* Ga₂MgO₆Si (P6̄m2): rev-vdW-DF2 calculated band gap 0.6 eV
* Cl₂F₃ISi (Cmce): HSE06+D3(BJ) calculated band gap 3.6 eV